Simulation summary

T-phase (P42/nmc) HfO<sub>2</sub> (110) film with 4 layers of metal ions and vacuum on both sides, H<sub>2</sub>O adsorbed on both surfaces at 2 per 26 Å² each, indexed to lattice parameters 3.6, 3.6 and 5.2 Å by r2SCAN+rVV10 (remark: not checked against measurements; sensitive to the arrangement of H; the k-mesh can miss a band edge) → bulk-referenced electron affinity (average of the two surfaces) 0.66 eV